Simulation summary

When Ta_6/SiO<sub>2</sub>(101) (α-cristobalite, 2.4 OSiMe3 nm⁻², 2.4 OH nm⁻²) (lowest form found, unreacted with the surface) is calculated with rev-vdW-DF2 (remark: the same calculation in r2SCAN+rVV10 missed its lab check; an atom lies within the surface; may include a change of the surface itself; rests on an intact structure that is metastable against reacting with the surface), the E<sub>b</sub>/n relative to isolated adatoms (positive = attractive) is 4.59 eV and the energy cost of splitting off one atom as an isolated adatom is 5.25 eV.
We ran HSE06 (partly with r²SCAN force constants) + T-matrix and Boltzmann transport on indium-site vanadium in InAs (neutral, 2 unpaired electrons, 1e20 defects/cm³) (remark: the same calculation in r2SCAN missed its lab check; leaves out scattering by the defect's spin or reorientation) and found that its average inverse relaxation time for phonon-defect scattering at 0.5 THz (mass term only) is 0.017 ns⁻¹, its average inverse relaxation time for phonon-defect scattering at 1 THz (mass term only) is 0.36 ns⁻¹, its average inverse relaxation time for phonon-defect scattering at 1.5 THz (mass term only) is 4.1 ns⁻¹ and its average inverse relaxation time for phonon-defect scattering at 2 THz (mass term only) is 25 ns⁻¹.
When an O atom (bonded to 1 In, 1 Ga and 1 Zn; to 1 In, 1 Ga and 2 Zn without the defect; 3.16 Å from the defect) at interstitial H (charge -1; as H on metal; nearest metals Zn at 1.7 Å, Zn at 1.8 Å, Zn at 2.8 Å, Zn at 3.0 Å and In at 3.0 Å) in amorphous oxide with a metal composition of In:Ga:Zn = 1:1:2 is calculated with LAK on r²SCAN geometries (remark: such values missed their lab check; a learned potential made the glass; usually not the lowest form at this charge), the ¹⁷O NMR quadrupolar coupling parameter C_Q is 3.28 MHz.
When the reaction Zn-O + HF → Zn-F + H-O of one molecule with one Zn-O bond in vitreous ZnSnO<sub>3</sub> (at one 1.99 Å bond picked as typical, with the attacked Zn bonded to 4 O, and the leaving O to 4 Zn at angles of 90°, 109° and 113° to the bond) is calculated with PBE0-D3(BJ) on r²SCAN+rVV10 geometries (remark: a learned potential made the glass), the calculated band gap at Γ of the host cell before the molecule is added is 3.16 eV.
We ran DD-PBE0 on HSE06 geometries on molybdenum in an interstitial position in 4H-SiC (4H polytype, charge +1, spin 1/2, about C3v symmetry, nucleus: Si with 4 C at 1.88 to 1.89 Å, 3.67 Å from the atom with the most spin, mean of 3 alike) and found that its integrated spin magnetization in the atom's Voronoi volume is 0.005 electrons.
We ran DFT-r2SCAN on hydrogen interstitial (H_i) in amorphous In-Mg oxide with In:Mg = 5:1 (charge -1, as a hydroxyl whose O is bonded to In at 2.25 Å, In at 2.30 Å, In at 2.31 Å, with the next O 2.11 Å from H) (remark: a learned potential made the glass; this method's wavenumbers just missed their lab check) and found that its ω(O-H), harmonic stretch is 3542 cm^-1, its O–H distance is 0.975 Å and its Bader charge of the hydrogen atom is 0.58 e.
When a surface Co atom (bonded to 9 Co, and to I of the adsorbate; 0.1 Å above the adsorbate-free surface's top heavy atom; one of 2 alike) beside intact adsorbed EtI on clean Co(0001) (coverage 1.19 per nm²) is calculated with r²SCAN+rVV10 (remark: at best metastable, as a reacted form is lower), the shortest Co–Co bond length is 2.44 Å, the length of the longest cobalt–cobalt bond is 2.52 Å and the substrate–adsorbate bond distance d(Co–I) is 2.62 Å.
When the band of the antisymmetric Rh-C stretch of C bonded to O and three Rh (mixed with the skeletal bend at C bonded to O and three Rh; one mode per cell) at the reacting site after the step Ni(CO)4 → Ni(CO)3* + CO* on clean Rh(111) (1.0 nm² cell) is calculated with DFT-PBEsol (remark: the product may have lower forms), the avg. bond length (stretching bonds) is 2.054 Å.
We ran PBEsol ΔSCF on HSE06 geometries on an Al atom (bonded to 4 O at 1.72 to 1.80 Å; 2.0 Å from the defect's centre; 3.2 Å into the amorphous Al2O3 from the interface) at an O vacancy with added 2 H (charge +4; 2.4 Å into the amorphous Al2O3 from the interface) in a stack of bilayer of a-Al<sub>2</sub>O<sub>3</sub> on top of a-SiO<sub>2</sub> (remark: atoms' shifts narrowly missed their lab check; one small model of the interface; includes a wider rearrangement of the stack; an unsure alignment; atoms move off their sites; the passivant doesn't stay bonded at the defect; the frozen core made Al's shifts 12% off in test molecules) and found that its Al 2p core-electron binding energy shift (ΔCEBE), zeroed at the interior average of the amorphous Al<sub>2</sub>O<sub>3</sub> film without the defect is 1.55 eV, its initial-state contribution to the Al 2p core-level shift relative to the mean line position inside defect-free amorphous Al<sub>2</sub>O<sub>3</sub> is 1.44 eV and its core-hole screening part of the aluminum 2p XPS peak shift from the mean position inside the defect-free amorphous Al<sub>2</sub>O<sub>3</sub> layer is 0.11 eV.
We ran DD-r²SCAN on zirconium-site strontium in m-ZrO<sub>2</sub> (net spin 1 μB at charge -1 and 0 μB at charge -2) (remark: one charge is never the lowest (negative U); the host also self-traps holes; such values missed their lab check) and found that its vertical photoionization energy for hole emission from charge state -1 is 3.16 eV.
We ran DFT-HSE06 on near-interfacial arsenic vacancy in the Al<sub>2</sub>O<sub>3</sub>/In<sub>0.5</sub>Ga<sub>0.5</sub>As(110) system (3.1 Å into the In0.5Ga0.5As from interface 1, the upper (110) face of In0.5Ga0.5As against Al2O3, at a site bonded to 2 Ga + 2 In, Fermi level at the VBM of In0.5Ga0.5As, against grey As) (remark: one site in one model; not converged with the cell's size; not checked against measurements) and found that its E^f (q = +1) is 1.35 eV.
When the complex formed by a vacant nitrogen site and silicon-site hafnium in β-Si<sub>3</sub>N<sub>4</sub> [P6<sub>3</sub>/m, no. 176] (on the N site with 3 Si neighbours at a mean 1.73 Å, net spin 1 μB at charge +2 and 0 μB at charge +1) is calculated with DFT-r2SCAN (remark: one charge is never the lowest (negative U); one charge would lose its carrier to a band), the mass-weighted displacement ΔQ between charge states +2 and +1 is 4.64 amu^½ Å and the maximum displacement of any atom between the q = +2 and q = +1 geometries is 0.73 Å.
When oxygen-site nitrogen in anatase TiO<sub>2</sub> [I4<sub>1</sub>/amd, no. 141] (net spin 1 μB at charge +2 and 0 μB at charge +1, in a metastable form at charge +2) is calculated with DFT-HSE06 (remark: one charge is never the lowest (negative U); the host also self-traps holes; such energies were too low in their lab check), the photon energy of vertical emission on hole capture at charge +1, if radiative is 1.14 eV.
When aluminum-site phosphorus in α-Al<sub>2</sub>O<sub>3</sub> [R-3c, no. 167] (charge -1, C3 symmetry, atom: the defect's P, with 3 O as neighbours) is calculated with RPBE at r²SCAN's lattice, the ω<sub>E</sub> (stiffest axis, all other atoms clamped) is 336 cm^-1.
We ran ωB97M(2) with measured sublimation enthalpies and rev-vdW-DF2's formation energy of the solid on the reaction CoCp2(g) + 2 SiH4(g) → CoSi2(s) + 2 CpH(g) + 3 H2(g) (remark: the same calculation in ωB97M-V missed its lab check) and found that its heat of reaction at 298 K (ΔH) is -0.82 eV.
When the reaction O-SnMe(NMe2)2* + H2O → O-SnMe(NMe2)(OH)* + HNMe2 (co-reactant's ligand exchange; following O-H* + SnMe(NMe2)3 → O-SnMe(NMe2)2* + HNMe2; the grafted Sn is bonded to one O and one OH of the surface) on β-Ga<sub>2</sub>O<sub>3</sub>(010), hydroxylated, terminal OH 5.8 nm⁻², bridging OH 5.8 nm⁻² (1.37 nm² cell) is calculated with r²SCAN+rVV10 (remark: not checked against measurements), the precursor-state adsorption energy before reaction (negative = bound) is -0.88 eV, the E<sub>rxn</sub> (separated products vs. separated reactants) is -0.87 eV, the reaction energy from separated reactants to separated products, best site found is -0.99 eV and the energy of the adsorbed products relative to the separated reactants, before desorption is -0.71 eV.
We ran rev-vdW-DF2 on H<sub>2</sub>O<sub>2</sub>* decomposition to 2 OH* on the (111) surface of iridium already carrying 1.9 cyclopentadienyl (Cp) groups per square nanometer (1.61 nm² cell) (remark: this method missed its lab check on clean surfaces' barriers; the layer has a lower arrangement that the search missed) and found that its E<sub>TS</sub> − E<sub>IS</sub>, with the adsorbed reactant as initial state is 0.03 eV and its reverse barrier height, E<sub>b</sub>,rev, from products at infinite separation on the surface is 2.58 eV.
We ran r²SCAN ΔSCF on HSE06 geometries on an O atom (bonded to 2 Si at 1.67 to 1.71 Å and 1 Hf at 2.79 Å; 5.0 Å from the defect's centre; 1.1 Å into the amorphous SiO2 from the interface) at an O vacancy (charge +2; 2.5 Å into the monoclinic HfO2 from the interface) in a stack of m-HfO<sub>2</sub>(001) on a-SiO<sub>2</sub> (remark: atoms' shifts narrowly missed their lab check; one small model of the interface) and found that its change in the same atom's O 1s binding energy on introducing the defect is 0.89 eV.
We ran LAK on r²SCAN geometries on an O atom (bonded to 4 In; 3.20 Å from the defect) at interstitial H (charge -1; as H on metal; nearest metals In at 1.8 Å, Zn at 2.2 Å, In at 2.8 Å, In at 3.2 Å and In at 3.2 Å) in amorphous In-Ga-Zn oxide (In:Ga:Zn = 10:1:1) (remark: such values missed their lab check; a learned potential made the glass; usually not the lowest form at this charge; includes a lasting rearrangement of the glass) and found that its ¹⁷O NMR quadrupolar coupling parameter C_Q is 1.19 MHz.
When O<sub>i</sub> diffusion in W<sub>2</sub>C [P-31m, no. 162] (at the highest saddle for diffusion in three dimensions, O next to 4 W and 3 C) is calculated with DFT-r2SCAN, the d<sub>min</sub>(O-W) is 1.98 Å, the d<sub>min</sub>(O-C) is 2.29 Å, the distance from O to the nearest ideal W lattice site is 1.70 Å and the jump length λ of the oxygen atom is 1.68 Å.
When Ba-Ta co-doped Pbcn HfO<sub>2</sub> (3.12 cat.% Ba, 6.25 cat.% Ta) (stress-free, one quasi-random Hf29Ta2BaO64 cell) is calculated with DFT-PBEsol (remark: not checked against measurements), the ΔE vs. Pca2_1 is 41.4 meV per formula unit.
We ran HISS on lanthanum-site vanadium in A-type La<sub>2</sub>O<sub>3</sub> (net spin 1 μB at charge +1 and 2 μB at charge 0) (remark: this method missed its lab check) and found that its ε(+1/0) − E<sub>v</sub> is 3.17 eV and its E<sub>c</sub> − ε(+1/0) is 2.72 eV.
When an H atom (neighbours Ga at 1.55 Å (which has 4 O), Ga at 2.20 Å (3 O); nearest O at 2.56 and 2.61 Å) at an O vacancy holding one H (charge -1; as H on metal; the missing O was bonded to 3 Ga; nearest metals Ga at 1.9 Å, Ga at 2.0 Å, Ga at 2.5 Å, Ga at 2.9 Å and Zn at 3.0 Å) in amorphous gallium-zinc oxide (5:1 Ga:Zn) is calculated with HSE06 on r²SCAN geometries (remark: such values missed their lab check, which had only other elements; a learned potential made the glass; metals trap two of the electrons; includes a lasting rearrangement of the glass), the ²H quadrupole coupling constant C_Q is 0.082 MHz and the EFG asymmetry parameter η is 0.08.
When one impact of a neutral 50 eV Ar atom on surface-chlorinated monoclinic HfO<sub>2</sub>(-111), Cl coverage 2.3 terminal + 6.9 bridging per nm² (incident along the normal, aimed at a point 0.1 Å from the highest Hf atom, on a line that passes 0.10 Å from Hf at the top and 1.27 Å from O 1.5 Å below the top, slab at 0 K) is calculated with r²SCAN molecular dynamics (remark: one trajectory, not a mean), the final E<sub>k</sub>(remaining atoms) at t = 473 fs is 8.16 eV, the rise in the system's potential energy when the run ends at 473 fs is 9.25 eV and the energy dissipated by the damping representing the surrounding solid by the end of the 473 fs run is 13.19 eV.
We ran rev-vdW-DF2 on the dissociation of adsorbed CH<sub>3</sub>CH<sub>2</sub>I into adsorbed C<sub>2</sub>H<sub>5</sub> and I on Ru(0001) at an EtCp precoverage of 1.9 nm⁻² (1.59 nm² cell) (remark: further bonds break past the saddle) and found that its stretched C-I bond length in the TS geometry (bond breaking) is 2.66 Å, its absolute value of the transition-state imaginary frequency, frozen slab is 58 cm^-1, its transition-state net Bader charge of the adsorbate is -0.15 e and its ΔE<sub>ZPE</sub>‡ for the forward reaction is -0.07 eV.
When OH⁻ attack, with N(CH<sub>3</sub>)<sub>4</sub>⁺, on the Si-Si bond of SiHF-Si in water, at an edge site of a ten-atom Si cluster capped with H that models a Si(100) surface (3 further explicit waters, etchant at 1 mol/L, its parts already together, associative path) is calculated with ωB97M-V/C-PCM//B3LYP-D4 (remark: this method missed its lab check; no saddle was found, so a constrained structure stands in for it), the Gibbs free energy of the first transition state (Si-O bond formation and H transfer) relative to the separated reactants at 25 °C is 29.0 kJ mol⁻¹ and the Gibbs free energy of TS2 (Si–Si bond cleavage) relative to the separated reactants at 25 °C is -32.4 kJ mol⁻¹.
When gaseous Ga2(C5H4N)2(Me)4 (C5H4N has SMILES [c-]1ccccn1) (from the crystal with space group C2/c, 4 formula units per primitive cell, an ordered model of a disordered crystal) is calculated with rev-vdW-DF2, the magnitude of the molecular dipole is 3.12 D, the harmonic frequency of the softest vibrational mode is 26 cm^-1, the average Ga–C bond length is 2.003 Å and the average Ga–N bond length is 2.072 Å.
When a surface As atom (bonded to 3 Ga and As; 0.2 Å below the adsorbate-free surface's top heavy atom) beside reacted SF6 (split into F3S (with no bond to the surface) and 3 × F (on Ga)) on bare GaAs(110) (coverage 0.74 per nm²) is calculated with PBEsol ΔSCF on r²SCAN+rVV10 geometries (remark: its lab check passed, but had no case like this; its calibration, in a metal, may not carry over; other products may be lower), the As 3d5/2 binding energy (referenced to the vacuum level of the adsorbate-free surface, calibrated to one measured line) is 46.01 eV.
We ran LC-ωPBE-D3(BJ)/SMD//B3LYP-D4 on Sc–O bond cleavage in Sc(OH)F(H<sub>2</sub>O)-OSc(OH)<sub>2</sub>(H<sub>2</sub>O) (a cluster model of Sc<sub>2</sub>O<sub>3</sub>) by HF together with H<sub>3</sub>O⁺ in aqueous solution (3 further explicit waters, etchant at 1 mol/L, its parts already together, a path on which the metal first binds the new group) (remark: this method missed its lab check; includes the metal's uptake of water; the metal may hold too few waters; forms with a further bridge, which can be much lower, were left out) and found that its reactant-complex free energy at 25 °C, referenced to the free reactants is -161.0 kJ mol⁻¹.
When an ordered monolayer of the thiol C18H38S (R-SH → RS* + ½ H2, R = octadecyl) on bare ZrN(100) is calculated with r²SCAN+rVV10 on rev-vdW-DF2 geometries (remark: this kind of calculation missed its lab check), the grafting density σ with minimum energy per molecule (σ = 3.18, 3.82 or 4.77) is 3.82 molecules/nm².
When Be-doped polar orthorhombic ZrO<sub>2</sub> (Pca2₁) with Be on 3.12% of cation sites and charge-compensating vacancies on 1.56% of O sites ((001) film at 0% biaxial strain, one quasi-random Zr31BeO63 cell, uniform polarization reversal through the tetragonal structure) is calculated with r²SCAN+rVV10, the cell volume per cation at the saddle point is 34.04 Å³ and the calculated band gap E<sub>g</sub> (at the transition state) is 4.43 eV.
We ran DD-PBE0 on HSE06 geometries on the complex formed by indium-site zirconium and indium-site zinc in bixbyite In<sub>2</sub>O<sub>3</sub> [Ia-3, no. 206] (charge +1, spin 1/2, on the In site with 6 O at a mean 2.19 Å and the In site with 6 O at a mean 2.19 Å, about C1 symmetry, nucleus: In with 6 O at 2.14 to 2.27 Å, 2.27 Å from the atom with the most spin) and found that its quadrupolar coupling constant C<sub>Q</sub> of ¹¹⁵In is 171 MHz and its integrated spin magnetization in the atom's Voronoi volume is -0.005 electrons.